Simulation summary

Au$_{2}$In$_{3}$Sn (space group R3m), 119Sn Mössbauer parameters | r2SCAN | isomer shift against CaSnO3 or SnO2 (Sn): 2.39 mm/s | quadrupole splitting (Sn): -0.06 mm/s | field gradient Vzz (Sn): 0.70 ×10²¹ V/m² | field gradient's asymmetry (Sn): 0.00